Simulation summary

When Pb2NbO4 (I4/mmm) is calculated with MACE-MPA-0 (machine-learned potential), the formation energy per atom is -1.8 eV atom⁻¹.

When PbCdS2 (Amm2) is calculated with SCAN+rVV10, the formation energy per atom is -0.5 eV atom⁻¹.

We ran PET-MAD-S 1.6 (machine-learned potential) on PdAu (R-3m) and found that its formation energy per atom is -0.1 eV atom⁻¹.

When AgPt7Ge2 (Cm) is calculated with SCAN+rVV10, the formation energy per atom is -0.3 eV atom⁻¹.